DFT results

[GGA-PBE] SrAu3 (space group P63/mmc, no. 194): magnetic moment = 0.00 μB/atom